Computed values

Ni2Al3 (P-3m1), free-standing [2-1-10] NW (diameter 1.08 nm), 27 atoms per repeat, as Al16Ni11; r²SCAN (remark: this method missed its lab check on elements' work functions); Φ: 4.18 eV